Computed values

Crystal & System & Method & Remark & Result \\
\hline
hydroxylated monoclinic HfO2(001) surface bearing 7.6 bridging OH per nm² & reaction O-H* + O-AlMe2* → (O)2AlMe* + CH4 (later ligand exchange; following O-H* + AlMe3 → O-AlMe2* + CH4; the grafted Al is bonded to two O and one OH of the surface), 1.06 nm² cell & rev-vdW-DF2//r2SCAN+rVV10 & not checked against measurements; other bonds change too & energy of reaction including desorption of the gaseous product -0.95 eV; reaction energy excluding product desorption -1.15 eV; desorption energy E_des of the gaseous product 0.21 eV \\
CHCHCCHC(a) → CHCCHC(a) + CH(a) on the rhodium (100) surface & - & optB88-vdW//rev-vdW-DF2 & not checked against measurements & reaction energy E_rxn, non-interacting separate adsorbates -0.46 eV \\
SiH2N(C(CH3)(NCH3))(CH3)* → Me-amd* + SiH2* on the Co(0001) surface & Me-amd: N,N'-dimethylacetamidinate & r2SCAN+rVV10//rev-vdW-DF2 & not checked against measurements & reaction energy E_rxn, non-interacting separate adsorbates 0.11 eV \\
elementary step *Al(N(CH3)3) → *Al + *N(CH3)3 on the Al termination of NiAl(100) & - & r2SCAN+rVV10//rev-vdW-DF2 & this method puts whole depositions too far uphill & reaction energy E_rxn, non-interacting separate adsorbates 0.06 eV \\